Computed values

first transition state in the aqueous oxidation of the Si-H bond of Si(SiH3)(NH2)(OH)-H (a cluster model of silicon with nitrogen) by H2O2, 3 further explicit waters, etchant at 1 mol/L, multistep oxidation; at this point: Si-O forms and H transfer; B3LYP-D4/C-PCM; Si–H distance to the leaving group: 1.480 Å; imaginary frequency (absolute value): 159 cm⁻¹; incipient Si–O bond length: 2.397 Å; entering group–reaction centre–leaving group angle: 75 °
gas-phase dissociation 1-C4F8 → CF3CFCFCF2 + F, parent molecule: octafluoro-1-butene; ωB97M-V//ωB97X-D3(BJ) (remark: not checked against measurements); bond cleavage energy at 0 K: 4.52 eV
amorphous In-Ga-O with In:Ga = 1:1, hydroxyl's O at an O vacancy holding two H (charge +2); r²SCAN ΔSCF (remark: a learned potential made the glass; without the cell's charged background, about 0.2 eV higher per unit of positive charge; some sites aren't minima in HSE06); O 1s XPS binding-energy shift from the element's mean in the defect-free film (4-site average): 1.54 eV; O 1s core-level shift (CLS) from the mean O 1s BE of the defect-free film, minimum across 4 sites: 1.39 eV; E_b(O 1s, highest of 4 sites) − E_b(O 1s, defect-free film mean): 1.66 eV
Cl on S's site with added H near the interface of amorphous HfO2 on monolayer MoS2, 1.3 Å into the monolayer MoS2 from interface 1; HISS (remark: one site in one model; includes a wider rearrangement of the stack; a broken-symmetry spin state; its depth differs with its charge; not checked against measurements); energy released on binding a free H atom, with the defect in charge state -2 both before and after: 1.75 eV